r²SCAN+rVV10 predicts that Fe4PtPdNi2 [Cmmm] has a bulk modulus K of 201 GPa.
DFT (r2SCAN) gives Li₄MnVP₃O₁₂ [No. 1] a bulk modulus K of 89 GPa.
DFT (r2SCAN) predicts that ordered Ba₀.₂₅Sr₀.₇₅S [No. 123] has a bulk modulus K of 50 GPa.
DFT (PBEsol) gives Ta₂PtNiCu₂Al₂ [No. 115] a bulk modulus K of 198 GPa.
DFT (PBEsol) gives ordered Ti₂CTe₀.₅Se₀.₅ [No. 187] a bulk modulus K of 164 GPa.
SevenNet-l3i5 (machine-learned potential) predicts that PdCo₄ [No. 12] has a bulk modulus K of 166 GPa.
DFT (PBEsol) gives Cr₂Pt₂AgAu₃ [No. 69] a bulk modulus K of 182 GPa.
DFT (PBEsol) gives Ni₇PtSn₈ [No. 164] a bulk modulus K of 131 GPa.
SevenNet-l3i5+D3(BJ) (machine-learned potential) gives Se₂Br [No. 12] (remark: doubtful: it relaxed to a cell whose proportions differ from the given one's by over 8%) a bulk modulus K of 29 GPa.
DFT (PBEsol) gives SrFe₂O₆ [No. 193] (remark: not the ground state) a bulk modulus K of 113 GPa.
PET-OMat-S (machine-learned potential) gives RhNi6Cu [P4/mmm] a bulk modulus K of 194 GPa.
PET-OMat-S (machine-learned potential) gives TiNbN [No. 129] a bulk modulus K of 214 GPa.
PET-MAD-S 1.6 (machine-learned potential) gives ordered Mg₀.₄Zn₀.₆S₀.₄Te₀.₆ [No. 160] a bulk modulus K of 49 GPa.
DFT (r2SCAN) gives Ta₂Mo₅ [No. 139] a bulk modulus K of 254 GPa.
PET-OMat-S+D3(BJ) (machine-learned potential) predicts that Ca4As2HBr [R-3m] has a bulk modulus K of 34 GPa.
PET-MAD-S 1.6 (machine-learned potential) predicts that LaZnGa [P63mc] has a bulk modulus K of 59 GPa.